formula  case  method  remark  highest occupied level relative to vacuum on the atom side [eV]  bottom empty electronic level, measured from the vacuum level on the side where the atom sits [eV]
single Sb atom on freestanding 1T-HfSe2 monolayer with one Se vacancy in the top Se layer  binding site reached from above, in-plane periodic sheet, 47 atoms per cell excluding the adatom  HSE06+rVV10 on r2SCAN+rVV10 geometries  the spin state depends on the k-mesh  -5.73  -5.18
one Y atom on free-standing monolayer 1H-MoSe2 with one Mo vacancy  where it lands, in a periodic sheet of 80 atoms  r2SCAN+rVV10  -  -4.46  -3.94
single W atom on freestanding 1T-PtSe2 monolayer with two Se vacancies at nearest sites on opposite faces  as-landed position, N_sheet = 46 with PBC  HSE06+rVV10 on r2SCAN+rVV10 geometries  -  -5.74  -4.93
single bismuth adatom on suspended monolayer PtSe2 (1T polytype) without defects  as-landed position, N_sheet = 48 with PBC  r2SCAN+rVV10  -  -5.07  -4.57
single Sc atom on Se-deficient freestanding monolayer 1H-WSe2, one Se atom removed from the top surface  binding site reached from above, in-plane periodic sheet, 80 atoms per cell excluding the adatom  r2SCAN+rVV10  -  -4.61  -4.00
one Hf atom on free-standing pristine monolayer 1H-WS2  where it lands, in a periodic sheet of 81 atoms  r2SCAN+rVV10  -  -4.10  -3.78
one Zr atom on free-standing pristine monolayer 1T-PtS2  where it lands, in a periodic sheet of 48 atoms  r2SCAN+rVV10  -  -5.25  -4.59
one Mg atom on free-standing pristine monolayer h-BN  where it lands, in a periodic sheet of 72 atoms  HSE06+rVV10 on r2SCAN+rVV10 geometries  -  -4.98  -1.26
lone Al atom on a substrate-free pristine 1H-MoTe2 single layer  as-landed position, N_sheet = 63 with PBC  HSE06+rVV10 on r2SCAN+rVV10 geometries  -  -4.61  -3.69
one In atom on free-standing monolayer 1H-MoS2 with Re in place of one Mo  where it lands, in a periodic sheet of 81 atoms  r2SCAN+rVV10  -  -4.40  -4.00
single tantalum adatom on suspended monolayer PtSe2 (1T polytype) without defects  as-landed position, N_sheet = 48 with PBC  HSE06+rVV10 on r2SCAN+rVV10 geometries  the spin state depends on the k-mesh  -5.12  -4.49
one Mo atom on free-standing pristine monolayer 1T-ZrS2  where it lands, in a periodic sheet of 48 atoms  r2SCAN+rVV10  -  -5.91  -4.75
single Sc atom on freestanding 1T-ZrS2 monolayer with one S vacancy in the top S layer  binding site reached from above, in-plane periodic sheet, 47 atoms per cell excluding the adatom  r2SCAN+rVV10  -  -4.65  -4.52
one Pd atom on unsupported monolayer h-BN with a four-atom pore (one N and its three neighbours missing)  as-landed position, N_sheet = 68 with PBC  r2SCAN+rVV10  -  -5.89  -5.38
lone Co atom on a substrate-free pristine 1H-WSe2 single layer  as-landed position, N_sheet = 81 with PBC  HSE06+rVV10 on r2SCAN+rVV10 geometries  -  -4.51  -3.38
single Zr atom on S-deficient freestanding monolayer 1H-WS2, one S atom removed from the top surface  binding site reached from above, in-plane periodic sheet, 80 atoms per cell excluding the adatom  HSE06+rVV10 on r2SCAN+rVV10 geometries  -  -5.57  -3.47